Crystal; Case; Method; Remark; Result
short-circuited WSi₂/o-Hf₀.₅Zr₀.₅O₂/WSi₂ heterostructure (polar Pca2_1 phase, Si-terminated electrodes, all layers (001)-oriented); 8 cation planes thick, ordered alloy, tetragonal WSi2 strained to fit the film, abrupt single-domain model, polarization counted from cubic fluorite, planes counted from the interface that the polarization points away from; r2SCAN+rVV10; not checked against measurements; "average atoms-in-molecules (AIM) charge per cation in cation layer 1 2.55 e; average atoms-in-molecules (AIM) charge per cation in cation layer 2 2.67 e; average atoms-in-molecules (AIM) charge per cation in cation layer 3 2.67 e; average atoms-in-molecules (AIM) charge per cation in cation layer 4 2.67 e; average atoms-in-molecules (AIM) charge per cation in cation layer 5 2.67 e; average atoms-in-molecules (AIM) charge per cation in cation layer 6 2.67 e"
bare Ru(0001) surface; "N atom (in C6H18N3Sn; bonded to 2 C and Sn) of reacted Sn(NMe2)4 (split into C6H18N3Sn (on Ru) and C2H6N (on Ru)), coverage 0.99 × 10¹⁴ cm⁻²"; r2SCAN ΔSCF on r2SCAN+rVV10 geometries; "not checked against measurements; other products may be lower"; ΔE_B(N 1s), initial-state part (vs. N bound to 2 C and Sn in gas-phase Sn(NMe2)4, adsorbate-free surface WF added) 1.46 eV
4H-silicon carbide; complex formed by a substitutional oxygen impurity at the carbon site and a carbon vacancy defect, 4H polytype, charge +1, spin 1/2, on the hexagonal site of C and the quasi-cubic site of C, about Cs symmetry, nucleus: Si with 2 C at 2.02 to 2.03 Å and 3 Si at 2.35 to 2.63 Å, 2.62 Å from the atom with the most spin; PBEsol on HSE06 geometries; -; Voronoi spin population of the atom 0.114 electrons
bare TiN(100); "reaction PhNMe2 → C8H10N* + H* (by C-H scission, on the surface's metal atoms; PhNMe2 = N,N-dimethylaniline), 1.16 nm² cell, gas at 10 Pa"; transition-state theory on optB88-vdW//r2SCAN+rVV10; r2SCAN+rVV10 missed its lab check on sticking probabilities; "Arrhenius parameter E_a for the rate constant from the adsorbed state at 250 °C 1.52 eV; log k (base 10, k in s⁻¹) for the surface reaction from the adsorbed state at 250 °C -2.1; log10 of the reverse rate constant in s⁻¹ at 250 °C 6.6; base-10 logarithm of the reactive sticking coefficient, 250 °C -8.0"
amorphous indium gallium zinc oxide with an atomic ratio of In:Ga:Zn = 1:4:1; "O atom (bonded to 1 In and 2 Ga; 2.83 Å from the defect) at an O vacancy (charge +2; the missing O was bonded to 1 In and 2 Ga; nearest metals Ga at 2.4 Å, In at 2.5 Å, Ga at 2.9 Å, Ga at 2.9 Å and Ga at 3.3 Å)"; r2SCAN; "not checked against measurements; a learned potential made the glass; without the cell's charged background, about 0.2 eV higher per unit of positive charge; with the core hole its sign may differ"; "O 1s binding energy shift in the initial-state approximation, relative to the O mean in the pristine film -0.21 eV; initial-state O 1s core-level shift (CLS) from the same atom's binding energy in the pristine structure 0.24 eV"
Mg-substituted ZnO in the layered hexagonal phase, kept flat, with Mg at 66.7% cation-site occupancy; 0 GPa, Mg₃₂Zn₁₆O₄₈ quasirandom supercell, single configuration; r2SCAN+rVV10; not checked against measurements; "unit-cell parameter a 3.464 angstrom; c lattice parameter 4.241 angstrom"
amorphous InGaZnO₄ (a-InGaZnO₄); "O atom (bonded to 3 In and 1 Zn; 2.99 Å from the defect) at interstitial H (charge +1; as a hydroxyl; nearest metals Zn at 2.2 Å, Zn at 2.4 Å, Zn at 2.7 Å, In at 2.7 Å and In at 2.9 Å)"; r2SCAN; "such values missed their lab check; a learned potential made the glass"; "C_Q(¹⁷O) -2.78 MHz; quadrupole asymmetry parameter η 0.83"
Pca2₁ ZrO₂; (111) layer strained biaxially by -1%, no domain walls, long axis as 1 and polarization direction as 3, fluorite taken as the nonpolar reference; r2SCAN+rVV10; -; "frozen-ion piezoelectric constant e33 0.66 C/m2; ion-relaxation contribution to e33 -2.54 C/m2; clamped-ion C33 432 GPa"
free-standing 2H-WS₂ monolayer with Sb at the W site; -; HSE06; "a lower bound, as the guest's own compounds aren't counted; not checked against measurements"; "formation enthalpy of the neutral defect in the W-rich limit, with the Sb chemical potential set by solid Sb 6.28 eV; formation enthalpy of the neutral defect in the S-rich limit, with the Sb chemical potential set by solid Sb 3.54 eV"
TiSi₂(001) (Strukturbericht C54, clean surface); "O atom (in CO; bonded to C) of reacted CoCp(CO)2 (split into C5H5Co (on Si and Ti), CO (on Ti) and CO (on Si and Ti)), coverage 0.64 × 10¹⁴ cm⁻²"; RPBE ΔSCF on r2SCAN+rVV10 geometries; "its lab check passed, but had no case like this; the thin slab distorts; the surface is metastable, as it has a lower form; other products may be lower"; binding energy of the O 1s photoemission line (zero at the Fermi level, calibrated using one measured line) 532.13 eV
hydroxylated (0001) surface of α-quartz SiO₂ (geminal silanols, 9.7 OH/nm²); ordered monolayer of the aminosilane C16H37NSi (O-H* + R-SiMe2(NMe2) → O-SiMe2R* + HNMe2, R = dodecyl), areal density 3.25 nm⁻², 2-molecule supercell; rev-vdW-DF2; "this kind of calculation missed its lab check; such tilts were far too large"; mean polar angle of the tail axes w.r.t. the surface normal 51.5 deg
host Zn-O bond close to the interface of an amorphous Al₂O₃ film on amorphous In₃GaZn₂O₈; 0.6 Å into the amorphous In3GaZn2O8 from interface 2, total charge 0, reaction: Zn-O + H2 → Zn-H + H-O; r2SCAN; "one path at one site in one model; may include a change elsewhere in the stack; not checked against measurements"; "E_TS − E(site⁰) − E(H₂, gas) 1.79 eV; final-state energy relative to the isolated neutral site and gas-phase H₂ 0.76 eV"
reaction Ir(acac)(CO)2* + H* → Ir(CO)2* + Hacac* on Si-terminated IrSi(011) (axes b < a < c); Hacac: acetylacetone (enol), acac: acetylacetonate; rev-vdW-DF2; this method puts whole depositions too far uphill; surface reaction energy ΔE, each adsorbate in its own cell -0.85 eV
gaseous [In(NEtMe)]2; -; PBE0-D3(BJ); -; "dipole moment of the molecule, μ 0.00 D; energy of the highest occupied molecular orbital -4.91 eV; calculated E_gap (HOMO-LUMO) 3.50 eV; zero-point energy (ZPE) 573.2 kJ/mol; standard absolute molar entropy, 298 K 524 J/(mol K); harmonic wavenumber of the strongest infrared band 2954 cm⁻¹"
atomic O adsorbed on a free sheet of graphene; coverage 0.77 per nm²; RPA@PBEsol//r2SCAN+rVV10; "not checked against measurements; the RPA's k-mesh may be too coarse"; E_slab+ads − E_slab − E_ads,free -1.27 eV
the third transition state in the aqueous cleavage of the Si-O bond of Si(OSiH3)2F-OSiH3 (a cluster model of SiO2) by H2SO4; "3 further explicit waters, etchant at 1 mol/L, its parts already together, associative path; at this point: Si-O breaks"; B3LYP-D4/C-PCM; -; "distance between the central Si and the leaving O 2.153 angstrom; modulus of the imaginary frequency ω_i 70 cm⁻¹"